When SrBiCuS3 [Pnma] is calculated with r2SCAN meta-GGA, the electron–LO-phonon coupling constant α_e is 2.45, the electron polaron binding energy is 66 meV, the valence-band Fröhlich constant is 2.65, the polaron binding energy for holes is 72 meV, the polaron effective mass m_p* (holes) is 3.0 m₀ and the effective LO phonon energy ħω_LO is 26 meV.
When LiCaBi [Pnma] is calculated with r2SCAN+rVV10, the vibrational free energy F_vib at T = 50 K is 32 meV atom⁻¹, the vibrational free energy F_vib at T = 100 K is 27 meV atom⁻¹, the vibrational free energy F_vib at T = 200 K is 6 meV atom⁻¹, the vibrational free energy F_vib at T = 298 K is -26 meV atom⁻¹, the vibrational free energy F_vib at T = 600 K is -166 meV atom⁻¹ and the vibrational free energy F_vib at T = 1000 K is -410 meV atom⁻¹.
We ran r2SCAN meta-GGA on As2O5 [P41212] (at 300 K) and found that its v_median of heat carriers along the axis of smallest κ is 2.4 km s⁻¹ and its κ-weighted median phonon lifetime for transport along the least conductive direction is 6.8 ps.
When KNaEuTaO5 [P4/nmm] (evaluated at temperature T = 300 K) is calculated with r2SCAN meta-GGA, the upper cut-off frequency enclosing 50% of the integrated spectral thermal conductivity κ(ω) for 100 nm grains is 55 cm⁻¹ and the upper cut-off frequency enclosing 90% of the integrated spectral thermal conductivity κ(ω) for 100 nm grains is 314 cm⁻¹.
We ran r2SCAN meta-GGA on WMo2Se4S2 [P3m1] (remark: signs depend on the cell's orientation) and found that its second-order NLO tensor element d22 is -12.7 pm/V, its second-order NLO tensor element d33 is 5.71 pm/V and its second-order NLO tensor element d31 is -2.34 pm/V.
We ran r2SCAN meta-GGA on PbTi2O6 [C2/m] and found that its m_h* (Fröhlich model) is 2.7 m₀ and its electron Fröhlich mass is 0.74 m₀.
When NdFeO3 [Pnma] is calculated with r2SCAN+U and HSE06, the highest infrared-active longitudinal optical mode frequency is 648 cm⁻¹.
We ran r2SCAN meta-GGA on Cs3MgH5 [I4/mcm] and found that its mean on-site force constant Φ_ii of Cs is 23 N/m, its mean on-site force constant Φ_ii of Mg is 133 N/m and its mean on-site force constant Φ_ii of H is 36 N/m.